Relaxed structures from a DFT study of B on Ga's site at the Sb core of the 90° Shockley partial in GaSb (F-43m)

They can include metastable forms and reference structures, such as a clean host or a free molecule. Learned potentials proposed many of the starting structures, and made any amorphous part.

The defect in the dipole's cell (BGa287Sb288), relaxed in r2SCAN:
576
Lattice="21.2393 -21.3152 0.0118 23.7565 21.3152 -0.032 0 0 17.3492" pbc="T T T"
Sb 22.123 -18.204 0.011
Ga 24.6 -17.303 0.01
Sb 16.976 -14.639 0.007
Sb 24.497 -14.644 0.008
Ga 19.486 -13.749 0.011
Ga 26.965 -13.704 0.002
Sb 11.883 -11.101 0.018
Sb 19.449 -11.087 0.009
Sb 26.943 -11.057 0.001
Ga 21.959 -10.204 0.006
Sb 21.992 -7.543 0.008
Sb 29.477 -7.518 0.001
Ga 24.501 -6.653 0.004
Ga 9.304 -6.623 0.016
Ga 16.988 -6.646 0
Ga 31.979 -6.635 0.029
Sb 9.212 -3.958 0.018
Sb 17.112 -3.985 -0.005
Sb 24.629 -3.993 0.004
Ga 4.143 -3.105 0.017
Ga 19.664 -3.106 0.002
Ga 27.141 -3.096 -0.004
Sb 20.012 -0.457 0.002
Ga 1.225 0.451 0.033
Sb 22.852 3.106 -0.002
Sb 38.358 3.058 0.001
Sb 15.515 3.233 -0.001
Ga 25.376 4.012 -0.004
Ga 40.851 4.018 -0.014
Ga 17.992 4.059 0.002
Sb 33.101 6.589 0.02
Sb 18.062 6.693 0.006
Sb 25.497 6.669 -0.003
Ga 28.02 7.547 0
Ga 35.628 7.518 -0.01
Ga 20.548 7.566 -0.003
Sb 13.125 10.177 -0.015
Sb 20.572 10.211 0.002
Sb 28.062 10.21 -0.003
Ga 15.609 11.035 0.024
Ga 23.059 11.108 -0.008
Ga 30.581 11.092 0.01
Sb 23.021 13.763 -0.01
Sb 30.556 13.763 -0.006
Ga 18.053 14.569 -0.013
Ga 25.512 14.656 -0.013
Sb 25.402 17.313 -0.02
Ga 20.41 18.184 -0.015
Sb 32.256 -3.962 0.065
Sb 3.767 -0.449 0.097
Ga 8.597 0.427 0.077
Ga 33.075 3.893 0.067
Sb 15.585 13.669 0.067
B 34.493 -3.274 0.222
Ga 14.948 0.673 0.341
Sb 34.87 -0.964 0.6
Ga 12.659 0.66 1.339
Sb 37.532 -0.684 1.886
Sb 13.231 -3.862 2.003
Sb 11.877 3.152 2.023
Sb 30.625 -11.102 2.146
Ga 13.176 -6.551 2.094
Sb 35.463 -4.137 2.148
Sb 28.364 -4.016 2.139
Ga 37.956 -3.282 2.128
Ga 15.863 -3.046 2.143
Sb 31.072 -0.495 2.122
Ga 26.281 0.463 2.092
Ga 42.504 0.47 2.134
Ga 7.029 4.052 2.12
Ga 14.287 4.146 2.134
Sb 36.884 6.559 2.15
Ga 9.415 7.586 2.096
Ga 24.117 18.194 2.149
Sb 18.39 -18.194 2.175
Ga 20.88 -17.293 2.18
Sb 20.755 -14.64 2.175
Sb 28.189 -14.624 2.153
Ga 15.657 -13.8 2.176
Ga 23.249 -13.753 2.172
Sb 15.653 -11.11 2.169
Sb 23.209 -11.098 2.17
Ga 33.124 -10.301 2.162
Ga 10.624 -10.167 2.191
Ga 18.179 -10.209 2.18
Ga 25.699 -10.199 2.171
Sb 33.11 -7.677 2.169
Sb 10.636 -7.468 2.179
Sb 18.217 -7.535 2.187
Sb 25.729 -7.547 2.169
Ga 35.561 -6.784 2.233
Ga 20.747 -6.656 2.179
Ga 28.224 -6.668 2.16
Sb 5.452 -3.971 2.195
Sb 20.877 -3.992 2.185
Ga 30.871 -3.154 2.167
Ga 23.407 -3.093 2.169
Ga 7.962 -3.024 2.231
Sb 16.413 -0.43 2.244
Sb 23.731 -0.442 2.151
Ga 18.904 0.45 2.203
Ga 5.079 0.455 2.249
Sb 34.309 2.924 2.249
Sb 4.594 3.099 2.168
Sb 19.145 3.106 2.174
Sb 26.634 3.109 2.152
Ga 36.936 3.849 2.153
Ga 21.642 4.003 2.17
Ga 29.204 3.967 2.16
Sb 29.295 6.641 2.161
Sb 21.76 6.658 2.168
Sb 14.351 6.756 2.17
Ga 31.843 7.494 2.201
Ga 16.843 7.564 2.178
Ga 24.258 7.563 2.166
Sb 16.851 10.197 2.193
Sb 24.301 10.222 2.166
Sb 31.87 10.192 2.176
Ga 19.328 11.087 2.172
Ga 26.807 11.115 2.164
Sb 19.288 13.732 2.171
Sb 26.785 13.778 2.16
Ga 21.761 14.634 2.16
Ga 29.294 14.679 2.166
Sb 21.649 17.286 2.152
Sb 23.767 20.852 2.155
Sb 7.671 -0.36 2.415
Ga 33.554 0.341 2.536
Sb 12.669 -0.381 3.872
Ga 12.082 -2.977 4.227
Sb 41.207 -0.468 4.23
Ga 38.622 0.427 4.17
Ga 10.672 4.107 4.221
Sb 22.128 -18.204 4.348
Sb 16.969 -14.658 4.339
Sb 24.482 -14.657 4.343
Ga 19.482 -13.765 4.341
Ga 26.96 -13.768 4.337
Sb 19.451 -11.102 4.34
Sb 26.909 -11.122 4.336
Ga 29.389 -10.254 4.322
Ga 14.396 -10.163 4.327
Ga 21.961 -10.215 4.339
Sb 21.999 -7.555 4.338
Sb 29.384 -7.622 4.332
Sb 14.414 -7.468 4.302
Ga 31.883 -6.852 4.336
Ga 24.503 -6.655 4.334
Sb 31.886 -4.237 4.34
Sb 39.168 -4.073 4.337
Sb 24.643 -4 4.323
Ga 19.63 -3.083 4.35
Ga 27.158 -3.11 4.31
Sb 27.383 -0.454 4.303
Ga 1.242 0.457 4.326
Ga 29.865 0.45 4.252
Sb 15.435 3.1 4.278
Sb 22.866 3.107 4.335
Sb 38.313 3.077 4.306
Sb 8.205 3.227 4.323
Ga 17.92 3.987 4.337
Ga 25.392 4.008 4.325
Ga 40.837 3.996 4.301
Sb 18.032 6.642 4.345
Sb 10.655 6.736 4.25
Sb 25.513 6.672 4.328
Ga 20.521 7.533 4.335
Ga 35.629 7.498 4.328
Ga 13.128 7.6 4.337
Ga 28.037 7.562 4.325
Sb 13.116 10.223 4.344
Sb 20.556 10.185 4.336
Sb 28.086 10.235 4.327
Ga 23.042 11.093 4.335
Ga 30.612 11.139 4.334
Sb 23.006 13.749 4.331
Sb 30.62 13.829 4.327
Ga 18.044 14.599 4.343
Ga 25.497 14.64 4.326
Sb 25.38 17.296 4.32
Ga 20.371 18.196 4.296
Ga 24.604 -17.306 4.35
Sb 11.883 -11.115 4.351
Ga 16.962 -6.609 4.353
Ga 9.389 -6.502 4.357
Sb 17.054 -3.936 4.364
Sb 9.412 -3.791 4.36
Ga 4.11 -3.12 4.352
Sb 3.751 -0.46 4.351
Sb 19.991 -0.435 4.424
Ga 15.154 0.428 4.393
Ga 22.54 0.456 4.359
Sb 30.437 3.059 4.352
Ga 33.075 3.842 4.429
Sb 33.101 6.553 4.386
Ga 15.605 11.068 4.353
Sb 15.58 13.704 4.381
Ga 34.301 -3.296 4.45
Ga 8.787 0.659 4.689
Sb 33.808 -0.714 5.029
Ga 11.07 0.649 5.694
Sb 31.165 -0.672 6.255
Sb 37.67 -0.51 6.425
Ga 42.476 0.452 6.411
Sb 11.817 3.139 6.37
Ga 9.427 7.572 6.441
Sb 18.357 -18.208 6.508
Ga 20.856 -17.311 6.514
Sb 20.74 -14.654 6.515
Sb 28.188 -14.615 6.521
Ga 23.236 -13.769 6.514
Ga 15.705 -13.747 6.506
Sb 15.678 -11.075 6.492
Sb 23.192 -11.112 6.512
Sb 30.63 -11.106 6.488
Ga 33.115 -10.252 6.524
Ga 10.626 -10.174 6.519
Ga 18.2 -10.198 6.506
Ga 25.682 -10.221 6.503
Sb 25.703 -7.571 6.508
Sb 33.109 -7.626 6.534
Sb 10.636 -7.476 6.521
Sb 18.238 -7.535 6.502
Ga 20.763 -6.657 6.505
Ga 28.196 -6.711 6.504
Ga 13.173 -6.556 6.492
Sb 28.266 -4.068 6.505
Sb 5.423 -4.007 6.512
Sb 20.897 -3.999 6.499
Sb 13.222 -3.863 6.483
Ga 30.754 -3.269 6.489
Ga 37.953 -3.174 6.509
Ga 7.92 -3.052 6.508
Ga 23.429 -3.101 6.497
Sb 23.754 -0.452 6.515
Ga 26.258 0.477 6.493
Sb 4.594 3.112 6.51
Sb 19.121 3.098 6.511
Sb 26.619 3.12 6.501
Ga 14.303 4.005 6.463
Ga 21.633 3.99 6.5
Ga 29.171 4.004 6.492
Ga 37.037 3.977 6.514
Ga 7.041 4.065 6.52
Sb 36.952 6.648 6.495
Sb 14.327 6.655 6.485
Sb 21.753 6.651 6.504
Sb 29.282 6.666 6.501
Ga 16.807 7.544 6.506
Ga 24.256 7.548 6.498
Ga 31.826 7.522 6.523
Sb 16.828 10.191 6.523
Sb 24.296 10.208 6.501
Sb 31.865 10.209 6.506
Ga 19.317 11.063 6.502
Ga 26.803 11.096 6.497
Sb 19.287 13.708 6.499
Sb 26.771 13.758 6.494
Ga 21.751 14.645 6.494
Ga 29.278 14.648 6.491
Sb 21.626 17.302 6.477
Ga 24.104 18.203 6.481
Sb 23.787 20.867 6.457
Ga 35.591 -6.791 6.579
Sb 35.554 -4.164 6.608
Ga 15.819 -3.006 6.557
Sb 7.332 -0.436 6.612
Ga 4.851 0.449 6.557
Ga 18.676 0.455 6.585
Sb 34.518 3.045 6.623
Sb 16.074 -0.346 6.74
Ga 35.24 0.474 6.916
Sb 11.069 -0.413 8.204
Ga 30.138 0.448 8.535
Ga 38.9 0.436 8.549
Sb 14.451 -7.517 8.638
Ga 11.713 -3.006 8.552
Sb 27.553 -0.456 8.593
Sb 41.38 -0.469 8.624
Sb 30.473 3.09 8.633
Ga 10.685 4.086 8.558
Sb 10.646 6.713 8.608
Ga 13.13 7.557 8.65
Sb 22.116 -18.209 8.685
Ga 24.593 -17.311 8.685
Sb 24.488 -14.654 8.682
Sb 16.975 -14.639 8.682
Ga 19.485 -13.75 8.686
Ga 26.955 -13.721 8.677
Sb 11.885 -11.1 8.691
Sb 19.448 -11.088 8.684
Sb 26.921 -11.079 8.676
Ga 14.41 -10.195 8.666
Ga 21.958 -10.205 8.681
Ga 29.412 -10.211 8.657
Sb 29.429 -7.567 8.674
Sb 21.991 -7.545 8.683
Ga 24.5 -6.656 8.68
Ga 31.919 -6.706 8.697
Ga 9.305 -6.624 8.69
Ga 16.992 -6.646 8.675
Sb 31.97 -4.057 8.701
Sb 39.192 -4.101 8.661
Sb 9.213 -3.959 8.692
Sb 17.12 -3.985 8.67
Sb 24.624 -3.995 8.68
Ga 4.131 -3.106 8.691
Ga 19.676 -3.108 8.678
Ga 27.134 -3.098 8.673
Sb 20.013 -0.459 8.677
Ga 1.217 0.446 8.706
Ga 22.526 0.456 8.66
Sb 8.268 3.106 8.658
Sb 22.855 3.103 8.672
Sb 38.349 3.062 8.672
Sb 15.515 3.236 8.675
Ga 33.075 3.905 8.733
Ga 25.38 4.009 8.67
Ga 40.845 4.016 8.66
Ga 17.989 4.071 8.677
Sb 33.101 6.597 8.69
Sb 18.055 6.708 8.681
Sb 25.5 6.667 8.672
Ga 28.023 7.546 8.674
Ga 35.631 7.518 8.662
Ga 20.544 7.571 8.673
Sb 13.122 10.184 8.661
Sb 20.564 10.218 8.678
Sb 28.063 10.209 8.671
Ga 15.602 11.059 8.703
Ga 23.052 11.113 8.667
Ga 30.585 11.085 8.681
Sb 15.573 13.696 8.747
Sb 23.011 13.769 8.666
Sb 30.557 13.758 8.667
Ga 18.047 14.575 8.663
Ga 25.505 14.657 8.662
Sb 25.385 17.314 8.656
Ga 20.388 18.181 8.66
Sb 3.761 -0.45 8.771
Ga 8.597 0.427 8.753
Ga 34.467 -3.268 8.865
Ga 14.949 0.675 9.016
Sb 34.984 -0.687 9.346
Ga 12.659 0.662 10.014
Sb 37.615 -0.657 10.585
Sb 13.233 -3.862 10.676
Sb 11.877 3.154 10.698
Sb 28.189 -14.624 10.828
Ga 23.247 -13.756 10.848
Sb 15.656 -11.107 10.845
Sb 23.205 -11.1 10.846
Sb 30.627 -11.099 10.821
Ga 33.125 -10.284 10.838
Ga 25.694 -10.203 10.848
Sb 33.115 -7.659 10.848
Sb 25.722 -7.551 10.848
Ga 28.217 -6.673 10.841
Ga 13.178 -6.551 10.768
Sb 28.319 -4.016 10.845
Ga 15.866 -3.047 10.815
Sb 31.1 -0.496 10.79
Sb 23.734 -0.443 10.827
Ga 26.283 0.459 10.768
Ga 42.504 0.471 10.815
Sb 4.593 3.099 10.843
Sb 19.145 3.108 10.844
Sb 26.638 3.105 10.827
Ga 36.936 3.859 10.836
Ga 21.643 4.003 10.842
Ga 29.208 3.965 10.833
Ga 7.029 4.053 10.795
Ga 14.287 4.149 10.809
Sb 29.296 6.639 10.835
Sb 36.887 6.567 10.827
Sb 21.76 6.659 10.839
Sb 14.349 6.76 10.845
Ga 9.416 7.589 10.772
Ga 24.258 7.563 10.838
Sb 24.3 10.223 10.837
Ga 19.321 11.094 10.85
Ga 26.806 11.116 10.836
Sb 26.783 13.779 10.833
Ga 21.752 14.639 10.839
Ga 29.294 14.677 10.838
Sb 21.621 17.291 10.839
Ga 24.096 18.192 10.829
Sb 23.765 20.852 10.834
Sb 18.385 -18.193 10.851
Ga 20.876 -17.294 10.855
Sb 20.753 -14.642 10.851
Ga 15.66 -13.796 10.852
Ga 10.626 -10.168 10.865
Ga 18.181 -10.207 10.855
Sb 10.637 -7.469 10.853
Sb 18.221 -7.534 10.863
Ga 20.751 -6.656 10.856
Sb 5.45 -3.972 10.866
Sb 20.887 -3.993 10.865
Ga 37.991 -3.271 10.853
Ga 30.813 -3.155 10.877
Ga 23.421 -3.095 10.856
Ga 7.959 -3.024 10.903
Sb 16.413 -0.43 10.918
Ga 5.075 0.454 10.924
Ga 18.904 0.451 10.875
Ga 31.845 7.493 10.878
Ga 16.838 7.583 10.857
Sb 16.839 10.22 10.879
Sb 31.872 10.191 10.851
Sb 19.278 13.74 10.852
Ga 35.585 -6.802 10.964
Sb 34.289 3.009 10.958
Sb 35.549 -4.174 11.096
Sb 7.668 -0.36 11.089
Ga 33.546 0.447 11.251
Sb 12.669 -0.381 12.545
Ga 12.082 -2.977 12.899
Sb 41.213 -0.462 12.919
Ga 29.871 0.448 12.914
Ga 38.64 0.451 12.869
Ga 10.672 4.108 12.896
Sb 10.656 6.738 12.926
Sb 22.128 -18.204 13.022
Ga 24.604 -17.305 13.024
Sb 16.972 -14.652 13.015
Sb 24.483 -14.656 13.018
Ga 19.485 -13.761 13.018
Ga 26.961 -13.767 13.012
Sb 11.884 -11.112 13.027
Sb 19.453 -11.099 13.017
Sb 26.91 -11.121 13.012
Ga 29.391 -10.251 12.997
Ga 14.396 -10.161 13.003
Ga 21.963 -10.213 13.017
Sb 22.002 -7.553 13.017
Sb 29.386 -7.619 13.011
Sb 14.415 -7.467 12.977
Ga 31.884 -6.847 13.018
Ga 24.506 -6.653 13.017
Ga 16.963 -6.608 13.028
Ga 9.389 -6.502 13.03
Sb 31.893 -4.233 13.026
Sb 24.651 -3.998 13.023
Sb 17.054 -3.935 13.038
Sb 9.412 -3.791 13.031
Ga 4.11 -3.12 13.023
Ga 19.63 -3.083 13.024
Ga 27.168 -3.109 13.033
Sb 3.749 -0.46 13.027
Sb 27.388 -0.452 12.98
Ga 1.239 0.457 13.005
Ga 22.541 0.456 13.033
Sb 15.435 3.099 12.951
Sb 22.867 3.107 13.007
Sb 30.435 3.061 13.031
Sb 38.315 3.094 12.992
Sb 8.205 3.227 12.998
Ga 17.92 3.986 13.007
Ga 25.393 4.008 12.997
Ga 40.84 4.003 12.981
Sb 18.032 6.641 13.013
Sb 25.513 6.672 13
Ga 20.522 7.533 13.007
Ga 35.63 7.501 13.008
Ga 13.127 7.604 13.013
Ga 28.038 7.561 12.998
Sb 13.117 10.228 13.02
Sb 20.557 10.185 13.007
Sb 28.087 10.234 12.999
Ga 23.042 11.093 13.007
Ga 30.612 11.139 13.009
Sb 23.006 13.749 13.004
Sb 30.621 13.829 13
Ga 18.04 14.605 13.032
Ga 25.497 14.641 13
Sb 25.379 17.296 12.991
Ga 20.365 18.199 13.009
Sb 39.159 -4.065 13.077
Sb 19.991 -0.435 13.096
Ga 15.154 0.427 13.066
Ga 33.063 3.874 13.149
Sb 33.096 6.576 13.081
Ga 15.604 11.074 13.063
Sb 15.576 13.712 13.125
Ga 34.297 -3.298 13.316
Ga 8.787 0.659 13.363
Sb 33.795 -0.693 13.697
Ga 11.07 0.648 14.367
Sb 31.164 -0.658 14.931
Sb 11.817 3.138 15.044
Sb 37.655 -0.502 15.106
Ga 42.474 0.454 15.099
Ga 14.303 4.001 15.136
Ga 9.429 7.577 15.117
Sb 23.787 20.868 15.14
Sb 18.362 -18.204 15.185
Ga 20.86 -17.307 15.189
Sb 20.744 -14.65 15.191
Sb 28.19 -14.611 15.196
Ga 15.701 -13.75 15.183
Ga 23.241 -13.764 15.19
Sb 15.675 -11.078 15.168
Sb 23.2 -11.106 15.189
Sb 30.635 -11.099 15.164
Ga 10.624 -10.171 15.195
Ga 18.198 -10.199 15.182
Ga 25.691 -10.212 15.18
Ga 33.12 -10.249 15.201
Sb 25.718 -7.561 15.187
Sb 33.112 -7.621 15.216
Sb 10.636 -7.474 15.196
Sb 18.235 -7.535 15.178
Ga 20.76 -6.656 15.182
Ga 28.213 -6.696 15.187
Ga 13.172 -6.555 15.167
Sb 28.341 -4.055 15.215
Sb 5.426 -4.006 15.182
Sb 20.89 -3.998 15.177
Sb 13.22 -3.863 15.156
Ga 30.858 -3.265 15.228
Ga 37.899 -3.165 15.244
Ga 7.922 -3.052 15.18
Ga 23.42 -3.099 15.179
Ga 15.816 -3.006 15.23
Sb 23.753 -0.45 15.19
Ga 4.853 0.451 15.231
Ga 26.258 0.481 15.167
Sb 4.596 3.114 15.183
Sb 19.122 3.095 15.182
Sb 26.615 3.123 15.177
Ga 21.633 3.989 15.172
Ga 29.166 4.006 15.169
Ga 37.031 3.969 15.203
Ga 7.043 4.067 15.195
Sb 21.754 6.65 15.176
Sb 36.947 6.642 15.174
Sb 14.328 6.651 15.158
Sb 29.28 6.669 15.177
Ga 16.813 7.525 15.182
Ga 24.257 7.547 15.17
Ga 31.82 7.535 15.213
Sb 16.841 10.167 15.205
Sb 24.298 10.207 15.172
Sb 31.862 10.218 15.187
Ga 19.324 11.058 15.177
Ga 26.804 11.095 15.17
Sb 19.295 13.702 15.175
Sb 26.773 13.757 15.166
Ga 21.758 14.642 15.172
Ga 29.28 14.649 15.164
Sb 21.651 17.301 15.161
Ga 24.122 18.207 15.159
Ga 35.57 -6.726 15.313
Sb 7.333 -0.436 15.286
Ga 18.676 0.453 15.257
Sb 34.52 3.01 15.326
Sb 16.073 -0.346 15.413
Sb 35.46 -4.076 15.582
Ga 35.204 0.41 15.619
Sb 11.07 -0.413 16.877
Ga 11.712 -3.006 17.227
Ga 38.867 0.426 17.241
Ga 30.133 0.456 17.209
Ga 10.685 4.084 17.232
Ga 14.407 -10.196 17.341
Ga 29.438 -10.175 17.332
Sb 14.448 -7.518 17.313
Sb 39.221 -4.108 17.33
Sb 27.551 -0.452 17.267
Sb 41.36 -0.47 17.305
Ga 22.524 0.459 17.334
Sb 8.268 3.105 17.333
Sb 30.47 3.095 17.31
Sb 10.647 6.71 17.282
Ga 13.131 7.551 17.323
